## aqueous cleavage of the Si-H bond of SiH2(NH2)-H (a cluster model of hydrogen-rich nitride or polysilazane) by F⁻, plus 3 explicit H2O, etchant conc. 1 M, proceeding associatively
r²SCAN-D4/SMD//B3LYP-D4 results
remark: this method missed its lab check
Gibbs free energy of the third intermediate (adduct) relative to the separated reactants at 25 °C: 20.8 kJ mol⁻¹
Gibbs free energy of the fourth transition state (Si-H bond cleavage) relative to the separated reactants at 25 °C: 51.9 kJ mol⁻¹
ΔG(I4) relative to reactants at infinite separation, bond broken, new group on the center, 25 °C: 21.0 kJ mol⁻¹
TS5 Gibbs energy minus the sum of the isolated reactant Gibbs energies (2 H transfers, T = 25 °C): 21.1 kJ mol⁻¹
Gibbs free energy change from the separated reactants to the product complex at 25 °C: -66.6 kJ mol⁻¹

## aqueous cleavage of the Si-N bond of SiCl(OH)2-NHSiH3 (a cluster model of nitride with leftover Cl) by HO2⁻ (keeping its O-O bond), plus 3 explicit H2O, etchant conc. 1 M, proceeding associatively
ωB97M-V/C-PCM//B3LYP-D4 results
remark: this method missed its lab check
Gibbs free energy of the third intermediate (adduct) relative to the separated reactants at 25 °C: -1.2 kJ mol⁻¹
Gibbs free energy of the fourth transition state (Si-N bond cleavage) relative to the separated reactants at 25 °C: 6.5 kJ mol⁻¹
Gibbs free energy change from the separated reactants to the product complex at 25 °C: -38.1 kJ mol⁻¹

## the aqueous cleavage of the Si-N bond of Si(OSiH3)(NH2)2-NHSiH3 (a cluster model of silicon oxynitride) by H3PO4 with H3O⁺, 3 further explicit waters, etchant at 1 mol/L, its parts already together, associative path
r²SCAN-D4/SMD//B3LYP-D4 results
remark: this method missed its lab check
Gibbs free energy of the third intermediate (adduct) relative to the separated reactants at 25 °C: -64.7 kJ mol⁻¹
Gibbs free energy of the fourth transition state (Si-O bond cleavage) relative to the separated reactants at 25 °C: -39.1 kJ mol⁻¹
Gibbs free energy of the fourth intermediate (adduct) relative to the separated reactants at 25 °C: -68.8 kJ mol⁻¹
TS5 Gibbs free energy w.r.t. reactants at infinite separation (H transfer, 25 °C): -71.4 kJ mol⁻¹
G(fifth intermediate, adduct) − G(separated reactants) at 25 °C: -67.2 kJ mol⁻¹
Gibbs energy of the sixth transition state relative to the separated reactants (Si-O forms, 25 °C): -38.4 kJ/mol

## the aqueous cleavage of the Si-O bond of SiF3-OSi(OSiH3)3 (a cluster model of SiO2) by water (helped by H3PO4), 3 further explicit waters, etchant at 1 mol/L, associative path
ωB97M-V/C-PCM//B3LYP-D4 results
remark: this method missed its lab check; a structure keeps a stray imaginary mode
Gibbs free energy of the third intermediate (adduct) relative to the separated reactants at 25 °C: 33.9 kJ mol⁻¹

## hydrolytic cleavage of the silicon–nitrogen bond of the SiCN model compound Si(NH2)3-N(CH3)SiH3 by H2O in an aqueous medium, extra explicit H2O: 3, medium: pure water, mechanism: associative
LC-ωPBE-D3(BJ)/SMD//B3LYP-D4 results
remark: this method missed its lab check
Gibbs free energy of the third intermediate (adduct) relative to the separated reactants at 25 °C: -0.7 kJ mol⁻¹
Gibbs free energy of the fourth intermediate (adduct) relative to the separated reactants at 25 °C: 22.2 kJ mol⁻¹
Gibbs energy change from the separated reactants to the fifth transition state (Si–N bond rupture) at 25 °C: 32.5 kJ mol⁻¹

## the aqueous cleavage of the Si-O bond of Si(NH2)2(OH)-OSiH3 (a cluster model of silicon oxynitride) by two HF, 3 further explicit waters, etchant at 1 mol/L, its parts already together, associative path
ωB97M-V/SMD//B3LYP-D4 results
remark: this method missed its lab check
Gibbs free energy of the third intermediate (adduct) relative to the separated reactants at 25 °C: -79.9 kJ mol⁻¹
free energy of the H-transfer transition state TS4 relative to the isolated reactants at 25 °C: -53.9 kJ mol⁻¹
Gibbs free energy of the fourth intermediate (adduct) relative to the separated reactants at 25 °C: -63.1 kJ mol⁻¹
Gibbs energy change from the separated reactants to the fifth transition state (Si–O bond rupture) at 25 °C: -46.3 kJ mol⁻¹
Gibbs free energy change from the separated reactants to the product complex at 25 °C: -106.2 kJ mol⁻¹

## NH3-assisted hydrolysis of the Si–N bond in the silicon nitride cluster model Si(NHSiH3)2(NH2)-NHSiH3 in aqueous solution, plus 3 explicit H2O, etchant conc. 1 M, proceeding associatively
ωB97M-V/SMD//B3LYP-D4 results
remark: this method missed its lab check
Gibbs free energy of the third intermediate (adduct) relative to the separated reactants at 25 °C: 60.5 kJ mol⁻¹
Gibbs free energy of the fourth intermediate (adduct) relative to the separated reactants at 25 °C: 45.3 kJ mol⁻¹
Gibbs energy change from the separated reactants to the fifth transition state (Si–N bond rupture) at 25 °C: 46.6 kJ mol⁻¹
Gibbs free energy change from the separated reactants to the product complex at 25 °C: -18.5 kJ mol⁻¹

## the aqueous cleavage of the Si-O bond of Si(NH2)2(OH)-OSiH3 (a cluster model of silicon oxynitride) by H2F3⁻, 3 further explicit waters, etchant at 1 mol/L, associative path
ωB97M-V/C-PCM//B3LYP-D4 results
remark: this method missed its lab check
Gibbs free energy of the third intermediate (adduct) relative to the separated reactants at 25 °C: -77.6 kJ mol⁻¹
Gibbs free energy of the fourth transition state (Si-O bond cleavage) relative to the separated reactants at 25 °C: 15.7 kJ mol⁻¹
Gibbs free energy change from the separated reactants to the product complex at 25 °C: -47.9 kJ mol⁻¹